Calculated properties

DFT-r2SCAN predicts that Sr2Ni2Cu2SiGe (P3m1) (1 + 1 superlattice) has a D(E) averaged from about 0.4 eV below to about 0.4 eV above E<sub>F</sub> of 0.447 states/eV per atom.